Relaxed structures from a DFT study of these cases:
- a 2-atom Pd cluster on monolayer MoTe2
- a single Pd adatom on monolayer MoTe2
- a 3-atom Pd cluster on monolayer MoTe2
- a 4-atom Pd cluster on monolayer MoTe2
- a 5-atom Pd cluster on monolayer MoTe2
- a 6-atom Pd cluster on monolayer MoTe2

They can include metastable forms and reference structures, such as a clean host or a free molecule. Learned potentials proposed many of the starting structures, and made any amorphous part.

A slab (Mo16Pd5Te32), relaxed in rev-vdW-DF2:
53
Lattice="14.1524 0 0 7.0762 12.2564 0 0 0 22.0907" pbc="T T F"
Te 12.388 7.149 1.948
Te 8.844 7.154 1.943
Te 7.082 10.218 1.95
Te 14.146 10.199 1.933
Te 17.696 10.185 1.921
Te 1.775 1.022 1.969
Te 5.288 1.031 1.959
Te 12.408 1.048 2.026
Te 8.846 1.051 2.048
Te 3.529 4.073 1.974
Te 7.086 4.084 2.013
Te 14.122 4.063 2.045
Te 5.307 7.135 1.956
Te 15.911 7.13 1.968
Te 10.618 10.226 1.968
Te 10.625 4.077 2.099
Mo 3.536 0.018 3.788
Mo 1.781 3.046 3.803
Mo 5.291 3.059 3.793
Mo 3.537 6.12 3.779
Mo 14.137 6.148 3.797
Mo 7.081 6.156 3.781
Mo 10.616 6.214 3.787
Mo 5.307 9.181 3.751
Mo 8.841 9.184 3.759
Mo 12.396 9.178 3.76
Mo 15.923 9.194 3.752
Mo 7.115 12.241 3.787
Mo 14.098 12.213 3.758
Mo 17.728 12.177 3.758
Mo 12.408 3.042 3.904
Mo 8.805 3.107 3.877
Te 8.849 0.911 5.538
Te 12.379 0.86 5.639
Te 1.776 1.011 5.617
Te 5.322 1.029 5.613
Te 3.534 4.09 5.606
Te 10.608 4.25 5.645
Te 5.296 7.167 5.582
Te 8.83 7.19 5.601
Te 12.394 7.189 5.611
Te 15.93 7.173 5.581
Te 7.089 10.182 5.575
Te 10.617 10.21 5.564
Te 14.154 10.196 5.597
Te 17.69 10.156 5.597
Te 6.938 4.179 5.652
Te 14.272 4.153 5.671
Pd 12.372 3.005 7.042
Pd 8.806 3.068 7.054
Pd 15.966 11.13 7.398
Pd 7.179 0.94 7.572
Pd 10.501 1.033 7.635

A slab (Mo16Pd5Te32), relaxed in PBEsol:
53
Lattice="13.9651 0 0 6.9826 12.0942 0 0 0 21.7983" pbc="T T F"
Te 1.748 1.012 1.887
Te 5.235 1.012 1.887
Te 3.491 4.039 1.909
Te 6.99 4.026 1.941
Te 13.957 4.026 1.941
Te 5.24 7.069 1.937
Te 8.712 7.06 1.871
Te 12.236 7.06 1.871
Te 15.707 7.069 1.937
Te 6.98 10.07 1.894
Te 10.474 10.069 1.927
Te 13.968 10.07 1.895
Te 8.735 1.001 2.045
Te 12.213 1.001 2.045
Te 17.456 10.119 1.973
Te 10.474 4.004 2.08
Mo 3.492 0.029 3.695
Mo 1.758 3.018 3.716
Mo 5.224 3.017 3.716
Mo 3.491 6.046 3.73
Mo 7.007 6.058 3.728
Mo 13.941 6.058 3.728
Mo 10.474 6.18 3.704
Mo 8.696 9.04 3.705
Mo 12.252 9.04 3.705
Mo 5.25 9.091 3.74
Mo 15.698 9.09 3.74
Mo 7.063 12.044 3.728
Mo 13.885 12.044 3.728
Mo 8.618 3.024 3.822
Mo 12.33 3.025 3.822
Mo 17.456 12.052 3.847
Te 10.474 4.16 5.419
Te 1.789 1.008 5.531
Te 5.194 1.008 5.532
Te 3.491 4.027 5.525
Te 5.243 7.064 5.524
Te 15.705 7.064 5.524
Te 7.015 10.047 5.548
Te 13.933 10.047 5.547
Te 10.474 10.076 5.467
Te 8.568 0.917 5.583
Te 12.379 0.917 5.582
Te 6.803 4.126 5.605
Te 14.145 4.126 5.605
Te 8.728 7.074 5.558
Te 12.22 7.074 5.558
Te 17.456 9.932 5.629
Pd 8.708 3.065 6.924
Pd 12.24 3.064 6.924
Pd 10.474 0.032 6.993
Pd 10.474 4.936 7.805
Pd 10.474 2.163 8.564

A slab (Mo16Pd5Te32), relaxed in rev-vdW-DF2:
53
Lattice="14.1524 0 0 7.0762 12.2564 0 0 0 22.0907" pbc="T T F"
Te 1.772 1.026 1.934
Te 5.304 1.026 1.934
Te 8.831 7.155 1.919
Te 12.398 7.155 1.919
Te 7.074 10.206 1.938
Te 14.156 10.206 1.938
Te 3.538 4.092 1.955
Te 7.084 4.079 1.986
Te 14.145 4.079 1.986
Te 5.31 7.162 1.979
Te 15.918 7.162 1.979
Te 10.614 10.206 1.971
Te 17.69 10.25 2.016
Te 8.85 1.016 2.086
Te 12.379 1.016 2.086
Te 10.614 4.062 2.117
Mo 3.538 0.028 3.749
Mo 1.781 3.06 3.768
Mo 5.295 3.059 3.769
Mo 3.538 6.127 3.78
Mo 7.099 6.138 3.778
Mo 14.13 6.138 3.778
Mo 10.614 6.257 3.757
Mo 5.322 9.21 3.788
Mo 8.813 9.165 3.756
Mo 12.415 9.165 3.756
Mo 15.908 9.209 3.789
Mo 7.155 12.206 3.777
Mo 14.074 12.207 3.777
Mo 8.74 3.067 3.872
Mo 12.489 3.067 3.872
Mo 17.69 12.214 3.892
Te 10.614 4.211 5.489
Te 10.615 10.211 5.528
Te 8.693 0.934 5.638
Te 12.535 0.934 5.638
Te 1.81 1.021 5.588
Te 5.267 1.021 5.588
Te 3.538 4.082 5.583
Te 5.313 7.157 5.58
Te 8.843 7.171 5.61
Te 12.386 7.171 5.61
Te 15.915 7.157 5.581
Te 7.106 10.184 5.603
Te 14.122 10.184 5.603
Te 6.908 4.176 5.662
Te 14.321 4.176 5.662
Te 17.691 10.072 5.679
Pd 8.83 3.098 7.011
Pd 12.399 3.098 7.011
Pd 10.614 0.03 7.074
Pd 10.614 4.987 7.912
Pd 10.615 2.177 8.674

A slab (Mo16Pd6Te32), relaxed in r2SCAN+rVV10:
54
Lattice="14.1584 0 0 7.0792 12.2615 0 0 0 22.1" pbc="T T F"
Te 3.491 4.067 1.934
Te 8.916 7.188 1.944
Te 1.771 1.02 2.015
Te 5.293 0.977 1.98
Te 8.857 0.982 1.956
Te 12.394 1.028 2.024
Te 7.08 4.05 1.951
Te 10.658 4.102 1.979
Te 14.156 4.089 2.026
Te 12.399 7.147 2.024
Te 5.294 7.202 2.024
Te 15.896 7.161 1.998
Te 10.612 10.209 2.022
Te 14.155 10.204 2.024
Te 17.694 10.226 2.029
Te 7.083 10.231 2.051
Mo 5.237 3.041 3.728
Mo 8.895 3.021 3.723
Mo 7.174 6.142 3.69
Mo 17.641 6.068 3.749
Mo 0.016 0.022 3.821
Mo 7.087 0.016 3.79
Mo 10.597 0.011 3.802
Mo 1.784 3.07 3.802
Mo 12.383 3.078 3.813
Mo 10.605 6.132 3.8
Mo 14.165 6.134 3.825
Mo 8.859 9.166 3.821
Mo 12.379 9.189 3.817
Mo 15.93 9.185 3.822
Mo 19.454 9.271 3.843
Mo 10.619 12.249 3.811
Te 7.078 4.065 5.414
Te 5.356 7.077 5.409
Te 1.788 1.04 5.61
Te 5.331 1.048 5.602
Te 12.381 1.028 5.599
Te 8.827 1.055 5.604
Te 3.56 4.087 5.628
Te 10.572 4.093 5.605
Te 14.162 4.082 5.607
Te 8.823 7.116 5.645
Te 12.376 7.142 5.608
Te 15.955 7.149 5.63
Te 10.626 10.211 5.614
Te 14.141 10.233 5.594
Te 7.161 10.275 5.654
Te 17.595 10.293 5.655
Pd 5.271 9.074 6.998
Pd 7.171 2.314 7.333
Pd 8.51 4.763 7.42
Pd 3.855 6.619 7.396
Pd 5.576 4.498 7.498
Pd 6.801 6.876 7.542

A slab (Mo16Pd6Te32), relaxed in r2SCAN+rVV10:
54
Lattice="14.1584 0 0 7.0792 12.2615 0 0 0 22.1" pbc="T T F"
Te 5.272 0.986 1.95
Te 10.684 4.129 1.938
Te 1.773 1.023 2.022
Te 8.878 0.988 2.028
Te 12.405 1.02 2.042
Te 3.495 4.09 1.981
Te 7.041 4.11 1.95
Te 14.148 4.082 2.027
Te 5.278 7.181 1.953
Te 8.882 7.183 1.979
Te 12.39 7.164 2.019
Te 15.914 7.151 2.018
Te 7.089 10.225 2.024
Te 10.619 10.219 2.027
Te 14.147 10.188 2.004
Te 17.702 10.209 2.018
Mo 5.252 3.016 3.737
Mo 8.904 3.159 3.686
Mo 7.062 6.195 3.72
Mo 0.023 0.007 3.823
Mo 3.552 0.007 3.812
Mo 12.361 3.081 3.821
Mo 15.922 3.071 3.815
Mo 3.556 6.127 3.787
Mo 10.616 6.117 3.797
Mo 14.146 6.127 3.815
Mo 5.306 9.178 3.797
Mo 8.858 9.189 3.813
Mo 12.39 9.194 3.825
Mo 15.924 9.197 3.815
Mo 14.077 12.239 3.765
Mo 17.765 12.21 3.832
Te 8.828 1.113 5.389
Te 7.059 4.106 5.418
Te 1.791 1.029 5.615
Te 5.315 1.042 5.649
Te 3.572 4.098 5.609
Te 10.574 4.087 5.646
Te 14.152 4.095 5.611
Te 5.324 7.126 5.596
Te 8.832 7.111 5.601
Te 12.371 7.143 5.608
Te 15.935 7.127 5.591
Te 17.709 10.098 5.646
Te 7.079 10.21 5.597
Te 10.617 10.22 5.612
Te 14.169 10.209 5.631
Te 12.466 1.057 5.659
Pd 10.452 0.023 7.013
Pd 7.517 0.059 7.276
Pd 5.582 5.095 7.33
Pd 8.369 5.005 7.426
Pd 9.312 2.454 7.534
Pd 6.644 2.627 7.519

A slab (Mo16Pd6Te32), relaxed in r2SCAN+rVV10:
54
Lattice="14.1584 0 0 7.0792 12.2615 0 0 0 22.1" pbc="T T F"
Te 1.758 1.027 1.944
Te 5.299 7.16 1.944
Te 12.393 1.025 1.961
Te 3.537 4.088 1.993
Te 10.602 4.076 2.019
Te 14.151 4.088 1.978
Te 8.864 7.159 1.95
Te 12.378 7.159 2.001
Te 15.924 7.159 1.978
Te 7.085 10.215 1.993
Te 10.621 10.202 1.951
Te 14.16 10.239 2.02
Te 17.697 10.212 1.961
Te 5.324 1.02 2.114
Te 8.852 1.02 2.093
Te 7.088 4.075 2.114
Mo 14.165 0.033 3.76
Mo 12.395 3.058 3.78
Mo 15.916 3.052 3.77
Mo 10.595 6.137 3.79
Mo 14.161 6.129 3.78
Mo 17.703 6.148 3.771
Mo 7.082 6.243 3.769
Mo 8.886 9.175 3.767
Mo 12.371 9.214 3.791
Mo 15.939 9.194 3.78
Mo 19.443 9.174 3.76
Mo 10.523 12.203 3.769
Mo 17.768 12.221 3.786
Mo 5.221 3.116 3.853
Mo 8.928 3.064 3.878
Mo 14.199 12.195 3.879
Te 5.186 0.952 5.523
Te 7.078 4.229 5.522
Te 7.081 10.217 5.523
Te 1.745 1.02 5.588
Te 12.429 1.019 5.581
Te 14.156 4.084 5.569
Te 3.364 4.189 5.635
Te 5.299 7.175 5.588
Te 8.852 7.179 5.6
Te 12.384 7.155 5.569
Te 15.93 7.156 5.569
Te 10.597 10.202 5.6
Te 17.721 10.185 5.582
Te 9.007 0.931 5.654
Te 10.765 4.163 5.657
Te 14.166 10.054 5.657
Pd 5.257 3.096 6.945
Pd 8.85 3.091 7.005
Pd 14.138 12.249 7.005
Pd 4.585 0.639 7.96
Pd 7.048 4.907 7.958
Pd 6.98 2.102 8.583

A slab (Mo16Pd6Te32), relaxed in r2SCAN+rVV10:
54
Lattice="14.1584 0 0 7.0792 12.2615 0 0 0 22.1" pbc="T T F"
Te 1.768 1.03 1.98
Te 12.391 1.029 1.981
Te 3.566 4.062 2.045
Te 10.593 4.063 2.045
Te 14.159 4.077 1.984
Te 12.387 7.142 1.978
Te 15.931 7.142 1.978
Te 5.292 7.166 1.952
Te 8.867 7.165 1.952
Te 7.079 10.236 1.974
Te 10.621 10.226 1.951
Te 14.158 10.207 1.951
Te 17.696 10.226 1.95
Te 5.299 1.042 2.054
Te 8.86 1.043 2.055
Te 7.079 4.057 2.167
Mo 14.159 0.019 3.776
Mo 12.403 3.062 3.795
Mo 15.913 3.062 3.795
Mo 3.548 6.146 3.783
Mo 10.612 6.146 3.783
Mo 14.159 6.123 3.775
Mo 7.079 6.256 3.767
Mo 8.872 9.201 3.751
Mo 12.388 9.199 3.758
Mo 15.929 9.2 3.758
Mo 19.444 9.202 3.75
Mo 10.584 12.231 3.781
Mo 14.159 12.2 3.781
Mo 17.732 12.231 3.781
Mo 5.241 3.036 3.913
Mo 8.916 3.037 3.913
Te 7.079 10.222 5.536
Te 5.305 0.84 5.624
Te 8.854 0.843 5.624
Te 1.763 1.016 5.585
Te 12.396 1.016 5.584
Te 14.158 4.093 5.588
Te 7.078 4.268 5.577
Te 5.278 7.198 5.584
Te 8.881 7.198 5.584
Te 12.398 7.171 5.563
Te 15.92 7.171 5.562
Te 10.61 10.191 5.569
Te 14.158 10.161 5.576
Te 17.706 10.191 5.57
Te 3.403 4.172 5.666
Te 10.755 4.171 5.665
Pd 5.315 3 6.973
Pd 8.843 3.004 6.976
Pd 7.08 1.041 7.625
Pd 5.731 5.558 7.556
Pd 8.396 5.562 7.553
Pd 7.074 3.578 8.92

A slab (Mo16Pd6Te32), relaxed in PBEsol:
54
Lattice="13.9651 0 0 6.9826 12.0942 0 0 0 21.7983" pbc="T T F"
Te 5.2 0.972 1.885
Te 3.447 4.034 1.917
Te 6.942 4.051 1.899
Te 10.541 4.074 1.871
Te 5.207 7.084 1.886
Te 8.764 7.085 1.914
Te 13.954 10.049 1.938
Te 1.75 1.008 1.964
Te 8.758 0.974 1.987
Te 12.236 1.007 1.982
Te 13.954 4.022 1.966
Te 12.219 7.067 1.956
Te 15.696 7.053 1.953
Te 6.993 10.087 1.961
Te 10.473 10.081 1.966
Te 17.461 10.071 1.953
Mo 8.79 3.128 3.641
Mo 5.173 2.969 3.69
Mo 3.509 6.043 3.731
Mo 10.471 6.032 3.744
Mo 6.968 6.116 3.667
Mo 5.235 9.052 3.741
Mo 13.874 12.066 3.717
Mo 0.021 0.007 3.772
Mo 3.508 0.008 3.763
Mo 12.187 3.042 3.771
Mo 15.707 3.032 3.764
Mo 13.951 6.043 3.759
Mo 8.735 9.062 3.761
Mo 12.221 9.071 3.771
Mo 15.707 9.072 3.759
Mo 17.532 12.036 3.787
Te 8.706 1.1 5.338
Te 6.958 4.053 5.371
Te 5.252 7.029 5.549
Te 15.717 7.027 5.542
Te 1.767 1.015 5.572
Te 5.243 1.027 5.617
Te 12.301 1.05 5.619
Te 3.526 4.047 5.571
Te 10.427 4.036 5.617
Te 13.959 4.04 5.567
Te 8.712 7.011 5.56
Te 12.202 7.046 5.561
Te 17.468 9.944 5.602
Te 6.981 10.07 5.553
Te 10.47 10.079 5.567
Te 13.976 10.064 5.588
Pd 10.317 0.009 6.969
Pd 7.404 0.045 7.228
Pd 5.488 5.042 7.287
Pd 8.263 4.954 7.374
Pd 9.193 2.424 7.488
Pd 6.545 2.592 7.476

A slab (Mo16Pd6Te32), relaxed in rev-vdW-DF2:
54
Lattice="14.1524 0 0 7.0762 12.2564 0 0 0 22.0907" pbc="T T F"
Te 5.272 0.988 1.932
Te 7.04 4.106 1.943
Te 10.676 4.125 1.921
Te 5.279 7.177 1.933
Te 1.773 1.022 2.002
Te 8.874 0.99 2.024
Te 12.399 1.02 2.025
Te 3.496 4.087 1.964
Te 14.141 4.079 2.007
Te 15.908 7.149 2
Te 8.877 7.178 1.961
Te 12.383 7.161 2
Te 7.086 10.22 2.003
Te 10.614 10.215 2.007
Te 14.142 10.185 1.985
Te 17.695 10.206 1.999
Mo 5.248 3.013 3.741
Mo 8.904 3.161 3.696
Mo 7.059 6.194 3.722
Mo 0.023 0.007 3.819
Mo 3.551 0.007 3.809
Mo 12.354 3.081 3.819
Mo 15.914 3.07 3.811
Mo 3.556 6.124 3.783
Mo 10.611 6.115 3.794
Mo 14.139 6.124 3.81
Mo 5.305 9.174 3.791
Mo 8.854 9.186 3.809
Mo 12.383 9.191 3.82
Mo 15.918 9.194 3.812
Mo 14.067 12.232 3.767
Mo 17.761 12.201 3.835
Te 8.825 1.108 5.409
Te 7.054 4.106 5.438
Te 1.791 1.028 5.626
Te 3.569 4.097 5.623
Te 14.146 4.094 5.624
Te 5.322 7.124 5.608
Te 8.829 7.109 5.614
Te 12.366 7.141 5.62
Te 15.927 7.122 5.601
Te 7.076 10.206 5.608
Te 10.612 10.216 5.623
Te 14.161 10.204 5.642
Te 5.313 1.04 5.666
Te 12.463 1.058 5.67
Te 10.57 4.088 5.665
Te 17.703 10.087 5.658
Pd 10.458 0.012 7.059
Pd 7.511 0.044 7.327
Pd 5.566 5.107 7.381
Pd 8.371 5.019 7.471
Pd 9.317 2.456 7.583
Pd 6.636 2.626 7.571

A slab (Mo16Pd6Te32), relaxed in PBEsol:
54
Lattice="13.9651 0 0 6.9826 12.0942 0 0 0 21.7983" pbc="T T F"
Te 1.732 1.014 1.874
Te 12.224 1.01 1.897
Te 3.487 4.034 1.93
Te 13.956 4.032 1.919
Te 5.225 7.064 1.873
Te 8.745 7.063 1.881
Te 12.206 7.063 1.95
Te 15.706 7.063 1.92
Te 6.99 10.074 1.942
Te 10.476 10.06 1.882
Te 17.456 10.073 1.897
Te 8.732 1.005 2.034
Te 10.457 4.02 1.957
Te 13.966 10.1 1.958
Te 5.253 1.004 2.065
Te 6.994 4.019 2.065
Mo 13.974 0.042 3.706
Mo 1.734 3.004 3.717
Mo 12.223 3.012 3.728
Mo 13.97 6.045 3.731
Mo 3.503 6.067 3.717
Mo 10.438 6.051 3.741
Mo 6.985 6.175 3.711
Mo 8.777 9.042 3.715
Mo 19.17 9.041 3.706
Mo 12.199 9.099 3.742
Mo 15.722 9.074 3.729
Mo 10.364 12.028 3.712
Mo 17.53 12.051 3.734
Mo 8.817 3.017 3.832
Mo 5.139 3.079 3.806
Mo 14.014 12.022 3.833
Te 5.108 0.933 5.46
Te 12.263 1.003 5.542
Te 13.962 4.025 5.526
Te 6.983 4.179 5.456
Te 12.211 7.06 5.523
Te 15.715 7.061 5.526
Te 17.482 10.043 5.543
Te 6.984 10.077 5.469
Te 8.895 0.912 5.612
Te 1.724 1.004 5.553
Te 3.3 4.142 5.59
Te 10.629 4.111 5.618
Te 5.23 7.075 5.554
Te 8.726 7.08 5.567
Te 13.974 9.906 5.619
Te 10.45 10.067 5.567
Pd 5.176 3.06 6.897
Pd 8.729 3.053 6.968
Pd 13.942 12.081 6.97
Pd 4.486 0.62 7.879
Pd 6.946 4.883 7.872
Pd 6.868 2.086 8.55

A slab (Mo16Pd6Te32), relaxed in rev-vdW-DF2:
54
Lattice="14.1524 0 0 7.0762 12.2564 0 0 0 22.0907" pbc="T T F"
Te 1.758 1.027 1.924
Te 12.388 1.025 1.94
Te 5.297 7.157 1.923
Te 8.859 7.156 1.929
Te 10.616 10.199 1.929
Te 17.69 10.208 1.94
Te 3.537 4.086 1.977
Te 10.598 4.074 2.001
Te 14.145 4.086 1.962
Te 12.372 7.156 1.988
Te 15.918 7.156 1.963
Te 7.082 10.21 1.98
Te 14.154 10.234 2.001
Te 5.32 1.02 2.106
Te 8.849 1.019 2.077
Te 7.084 4.075 2.106
Mo 14.159 0.038 3.756
Mo 1.758 3.047 3.769
Mo 12.388 3.054 3.778
Mo 3.548 6.146 3.769
Mo 10.584 6.134 3.789
Mo 14.156 6.126 3.78
Mo 7.078 6.25 3.767
Mo 8.888 9.168 3.762
Mo 12.364 9.216 3.789
Mo 15.933 9.194 3.778
Mo 19.43 9.168 3.756
Mo 10.51 12.194 3.768
Mo 17.764 12.214 3.782
Mo 5.214 3.117 3.86
Mo 8.929 3.061 3.881
Mo 14.196 12.186 3.881
Te 5.183 0.947 5.532
Te 7.079 4.23 5.53
Te 7.078 10.213 5.53
Te 1.743 1.018 5.605
Te 12.424 1.017 5.596
Te 14.149 4.08 5.583
Te 3.356 4.191 5.65
Te 5.297 7.174 5.605
Te 8.848 7.178 5.617
Te 12.376 7.154 5.58
Te 15.924 7.155 5.583
Te 10.591 10.197 5.617
Te 17.715 10.181 5.597
Te 9.006 0.929 5.663
Te 10.763 4.162 5.671
Te 14.161 10.047 5.671
Pd 5.254 3.095 6.985
Pd 8.851 3.087 7.053
Pd 14.137 12.241 7.055
Pd 4.568 0.63 7.994
Pd 7.046 4.925 7.99
Pd 6.97 2.106 8.658
